Simulation summary

With r²SCAN, we obtain for the (010) Co3Ga2Mn surface (Cmmm) (Co-terminated, with Ga beneath) a half the trace of the surface stress tensor (tensile positive) of 2.6 N/m. With r²SCAN, we obtain for the (100) surface of VP2 (C2/m) (ending in P over P and V) a half the trace of the surface stress tensor (tensile positive) of 0.4 N/m. With r²SCAN, we obtain for the (20-1) Al4Ca3Zn2 surface (C2/m) (terminated by half a layer of Ca, with Zn beneath) a half the trace of the surface stress tensor (tensile positive) of 1.1 N/m. Calculations on the (100) N2SiSr surface (P2_1/c) (Sr-terminated, with 2 N beneath) with r²SCAN yield a half the trace of the surface stress tensor (tensile positive) of 0.4 N/m. With r²SCAN, we obtain for the (110) Ba2NiO6Re surface (Fm-3m) (terminated by 2 O, with Ba2NiReO2 beneath) a half the trace of the surface stress tensor (tensile positive) of -0.2 N/m. With r²SCAN, we obtain for the (110) SbSnTa6 surface (Pm-3) (terminated by half a layer of SnSb, with 2 Ta beneath) a half the trace of the surface stress tensor (tensile positive) of 3.3 N/m. Calculations on the (102) Au3Ga4Sr surface (P4/mmm) (Ga-terminated, with AuGa beneath) with r²SCAN yield a half the trace of the surface stress tensor (tensile positive) of 0.2 N/m. Calculations on the (001) BPd3 surface (Pnma) (B-terminated, with Pd beneath) with r²SCAN yield a half the trace of the surface stress tensor (tensile positive) of 0.5 N/m.